First-principles data

Task: estimate the MACE-MPA-0+D3(BJ) (machine-learned potential) result for AuLa2LiO2Se2 (space group P-4m2).
Answer: formation energy per atom -2.34 eV atom⁻¹

Q: What does G0W0+BSE give for C6H3Cl3 (space group C2/c)?
A: The Eb (lowest direct exciton) is 1.865 eV and the RI at 589 nm (incl. excitons) is 1.750.

Task: estimate the HSE result for Au3Mg4Sb (space group I4/mmm).
Answer: bulk elastic modulus 71 GPa

Q: What does r²SCAN give for Sn2LaCsO6 (space group P4/mmm)?
A: The lattice constant a is 4.123 Å, the lattice parameter c is 8.222 Å, the D_calc is 7.190 g/cm³ and the average nearest-neighbor distance is 2.217 Å.